LAK with a full core hole on r²SCAN geometries gives an O atom (neighbours Zn at 1.95 Å (which has 4 O), Zn at 2.00 Å (5 O), In at 2.20 Å (6 O), In at 2.35 Å (6 O)) in amorphous In-Zn oxide (In:Zn = 1:1) (defect-free, quenched sample 6, 1 eV broadening, energy scale calibrated to ZnO's measured peak) (remark: not checked against measurements; a learned potential made the glass) an oxygen K-edge photoabsorption cross section at peak 1 of 3 of 1.17 Mb, a cross section at the 2nd of 3 maxima in the O K-edge NEXAFS of 0.60 Mb and a maximum cross-section of the 3rd of 3 peaks in the O K-edge absorption spectrum of 0.48 Mb.
transition-state theory on r²SCAN+rVV10 gives the reaction O-Si(OMe)3* + H2O → O-Si(OH)(OMe)2* + MeOH (co-reactant's ligand exchange; following O-H* + Si(OMe)4 → O-Si(OMe)3* + MeOH; the grafted Si is bonded to one O of the surface) on hydroxylated α-cristobalite SiO2(101) (single silanols, 4.9 OH/nm²) (A_cell = 1.63 nm²) (remark: this method missed its lab check on barriers; a higher saddle may lie on the way) a base-10 logarithm of the forward reaction rate constant (s⁻¹) from the adsorbed complex at 300 °C of 1.7 and a base-10 logarithm of the forward reaction rate constant (s⁻¹) from the adsorbed complex at 400 °C of 3.0.
HSE06 on r²SCAN geometries gives a Ga atom (neighbours O at 1.87, 1.88, 1.93, 1.94 and 2.11 Å; nearest metal Ga at 2.85 Å; 3.89 Å from the defect) at an O vacancy holding one H (charge 0; as H on metal; the missing O was bonded to 3 Ga; nearest metals Ga at 1.6 Å, Ga at 1.8 Å, Ga at 2.3 Å, Ga at 3.3 Å and Ga at 3.7 Å) in Ga2O3 (amorphous) (remark: a learned potential made the glass; this form is never the stable one in HSE06) a s-orbital spin population in the atom's PAW sphere of 0.002 electrons, a p-projected spin density integrated over the atomic PAW sphere of 0.002 electrons and an on-site d spin population (PAW sphere) of 0.001 electrons.
harmonic transition-state theory on rev-vdW-DF2 gives the reaction RuCl2(CO)3* + Zn* → RuCl(CO)3* + ZnCl* on Ru(0001) precovered with 15.7 Zn per nm² (1.59 nm² cell) (remark: this method missed its lab check on clean surfaces' barriers; it may split as it lands; may be too fast, as any rise to the separated fragments isn't counted) a log10 of the forward reaction rate per site in s⁻¹ at unit coverages and 200 °C of 13.0, a log10 of the forward reaction rate per site in s⁻¹ at unit coverages and 300 °C of 13.1 and a log10 of the forward reaction rate per site in s⁻¹ at unit coverages and 400 °C of 13.1.
DD-PBE0 on HSE06 geometries gives Au on Si's site in zinc-blende SiGe (space group F-43m) (an ordered alloy, charge +1, spin 1, about C1 symmetry, nucleus: Au with 4 Ge at 2.49 to 2.53 Å, part of the defect and with the most spin) (remark: the ground state is unsure) a Voronoi spin population of the atom of 0.295 electrons.
DFT (PBEsol) gives the band of the antisymmetric N-H stretch of weakly hydrogen-bonded NH2 bonded to Si (one mode per cell) at the reacting site after the step N-H* + Hf(NMe2)4 → N-Hf(NMe2)3* + HNMe2 on β-Si3N4(10-10) with surface densities of 4.5 nm⁻² for NH2 and 4.5 nm⁻² for NH (1.3 nm² per periodic cell) (remark: not checked against measurements; the product may have lower forms) an infrared band strength per cell for out-of-plane polarisation of 2.6 km/mol.
LAK on r²SCAN geometries gives an O atom (bonded to 3 In; 3.42 Å from the defect) at interstitial H (charge -1; as a hydroxyl; nearest metals Ga at 2.4 Å, In at 2.7 Å, Ga at 2.8 Å, Ga at 3.0 Å and Ga at 3.0 Å) in amorphous InGaZnO_x (In/Ga/Zn molar ratio 3/2/1) (remark: such values missed their lab check; a learned potential made the glass; metals trap two of the electrons, and in HSE06 such forms are almost never as stable as charge +1) an electric quadrupole coupling constant C_Q of the O-17 nucleus of 5.54 MHz.
r2SCAN meta-GGA predicts that a Zn atom (bonded to 4 O; 3.16 Å from the defect) at an O vacancy with one H 3.0 Å away (charge -1; as H on metal; the missing O was bonded to 1 Ga and 2 Zn; the metals nearest to the vacant site are Ga at 1.6 Å, Zn at 1.7 Å, Zn at 2.0 Å, Zn at 3.0 Å and Zn at 3.2 Å) in amorphous In-Ga-Zn oxide (In:Ga:Zn = 5:1:3) (remark: not checked against measurements; a learned potential made the glass; it may ionize in a larger cell; metals trap two of the electrons, and in HSE06 such forms are almost never as stable as charge +1; without the cell's charged background, about 0.2 eV higher per unit of positive charge; with the core hole its sign may differ) has an initial-state chemical shift of the Zn 1s binding energy from its mean in the defect-free film of 0.35 eV and an initial-state chemical shift of the Zn 1s XPS binding energy from the same atom's defect-free value of -0.06 eV.
ωB97M-V/SMD//B3LYP-D4 gives HF2⁻ attack on a WO2(OH)-OWO2OH cluster representing WO3 with W–O bond rupture in aqueous medium (with 6 extra explicit water molecules and 1 M etchant, route where the new group first attaches to the metal) (remark: this method missed its lab check; includes the metal's uptake of water; the metal may hold too few waters; forms with a further bridge, which can be much lower, were left out) a ΔG of the product complex vs. separated reactants (25 °C) of -82.0 kJ/mol.
r²SCAN+rVV10 gives the band of the up-and-down vibration of H bonded to three Mo (mixed with the in-plane vibration of H bonded to three Mo; the lower in wavenumber of 2 such; one mode per cell) at the reacting site after the step SiH3* → SiH2* + H* (earlier: SiH4 dissociates at its bond to H) on clean (110) surface of molybdenum (1.1 nm² per periodic cell) (remark: such values missed their lab check in r2SCAN+rVV10; the product may have lower forms) a ν̃_harm of 1131 1/cm and a harmonic frequency with H replaced by D of 801 1/cm.
HSE06 hybrid DFT gives an Ag-for-Zn substitution complexed with an O vacancy in wurtzite OZn (charge 0, spin 1/2, about Cs symmetry, nucleus: O with 4 Zn at 1.95 to 1.99 Å, 3.49 Å from the atom with the most spin, mean of 2 alike) (remark: this charge is never the stable one) a p-projected spin magnetization within the atom's PAW sphere of 0.025 electrons.
HSE06 band edges on the r²SCAN+rVV10 line-up predicts that a (0001) slab of GaN in the wurtzite structure between the RuO2 faces of shorted SrRuO3(001) electrodes (8 cation planes, cubic perovskite SrRuO3 electrodes pseudomorphically strained to the film, single domain) (remark: this method missed its lab check; an electrode reconstructed; an interface reacted; in GaN, electron barriers came out too high and hole barriers too low) has an electron Schottky barrier height with polarization pointing away from the interface of 2.01 eV, a φBn at the interface where P points from the film into the electrode of 0.78 eV, a hole Schottky barrier height with polarization pointing away from the interface of 1.26 eV and a hole barrier height for polarization directed toward the interface of 2.49 eV.